Simulation summary

intermetallic Na2Mg3Pb2 (Ibam), pair: Mg Na by a learned potential => ML-potential energy change for the most favourable interchange of two atoms (ML-relaxed cells, not DFT-relaxed) 0.31 eV, energy above the parent crystal of the most favorable other chemical ordering, from a machine-learning interatomic potential in cells optimized by it and not by DFT (smallest cells, or any if clearly below the parent) 21 meV atom⁻¹
chromium iridium molybdenum oxide (Cr3Ir4MoO20) (P1), pair: Cr Mo by a learned potential => ML-potential energy change for the most favourable interchange of two atoms (ML-relaxed cells, not DFT-relaxed) -0.07 eV, energy above the parent crystal of the most favorable other chemical ordering, from a machine-learning interatomic potential in cells optimized by it and not by DFT (smallest cells, or any if clearly below the parent) -1 meV atom⁻¹